Calculated properties

[RPBE//r2SCAN+rVV10] α-cristobalite SiO2(101) slab with a surface concentration of 4.9 F atoms per nm², ligand transfer F* + Al(CH3)2(OCH3) → OCH3* + AlF(CH3)2, which hands OCH3 to a top Si atom (originally bonded to 3 O and 1 F), 1.63 nm² cell (remark: r2SCAN+rVV10 missed its lab check on barriers; no saddle was found): activation barrier (from the adsorbed state) = -0.42 eV, overall barrier (largest rise from any state to a later one, desorption included) = 0.16 eV
[HSE06-D3(BJ)//r2SCAN+rVV10 with a CCSD(T) cluster correction] (110) surface of silicon with every outermost atom terminated by a single hydrogen atom, etch step (*Si)(*SiH)2SiBr + HBr(g) → (*SiH)2SiBr2 + *SiH (HBr breaking the Si-Si back bond), 1.25 nm² cell (remark: r2SCAN+rVV10 missed its lab check on barriers): activation barrier (from the adsorbed state) = 2.57 eV, transition-state energy (relative to the separated reactants) = 2.35 eV, reverse barrier = 2.74 eV
[ωB97M-V//r2SCAN+rVV10] Ge(100)-(2×1), with one H on each dimer atom, reaction Ge-H* + GaMe3 → Ge-Me* + GaHMe2 (ligand's swap with surface hydrogen), 1.28 nm² cell (remark: not checked against measurements): activation barrier (from the adsorbed state) = 1.41 eV, transition-state energy (relative to the separated reactants) = 0.85 eV, reverse barrier (from the adsorbed products) = 1.37 eV, overall barrier (largest rise from any state to a later one, desorption included) = 1.41 eV
[RPBE//r2SCAN+rVV10] Si0.5Ge0.5(100)-(2×1), with one F on each dimer atom, etch step F2(g) → F (on a further Ge and a further Si) + F (on the site's own Si), with the surface's Ge-Si parted (the first reaction of F2 near the Si-Ge dimer bond of (*Ge)2(*GeF)SiF), near the site: one Ge atom starts bonded to F at 1.74, Si at 2.40, Si at 2.41, Si at 2.46 Å, 1.22 nm² cell (remark: r2SCAN+rVV10 missed its lab check on barriers; another bond may react more easily; one random arrangement of the alloy; the saddle may be that of another motion): activation barrier (from the adsorbed state) = -0.04 eV, transition-state energy (relative to the separated reactants) = 0.16 eV, reverse barrier = 6.16 eV, overall barrier (largest rise from any state to a later one) = 0.20 eV